DFT results

According to DD-r2SCANH, Ga3AlP2As2 (R3m) (+2% biaxial strain in the (11-20) plane) has a calculated band gap of 1.79 eV. According to HSE06 hybrid DFT, Al2AsInSb2 (P3m1) has a calculated band gap of 0.42 eV. According to HSE06 hybrid DFT, CaPtMnSi2 (I-4m2) has a calculated band gap of 0.00 eV. At the GFN1-xTB (tight binding) level, 10H-silicon carbide (P3m1) (biaxial ε∥ = -0.5%, (10-10) plane) shows a calculated band gap of 2.28 eV. Experimentally, unstrained SiC (phase not stated) has a band gap of 3.0 eV (indirect, at low temperature). At the HSE06 hybrid DFT level, PbS4Zn3 (P-43m) shows a calculated band gap of 1.56 eV. At the HSE06 hybrid DFT level, C6MoSi2W3 (P3m1) shows a calculated band gap of 0.00 eV. At the GGA-PBEsol level, PbGeSiN4 (Imma) shows a calculated band gap of 0.18 eV. According to GGA-PBEsol, CuAgGa2O4 (P2/m) has a calculated band gap of 0.66 eV.